Simulation summary

Crystal  Symmetry  System  Functional  Volume per atom [Å³ per atom]
TiNiCuAl  F-43m  P = 12 GPa  PET-OMAD-S (machine-learned potential)  12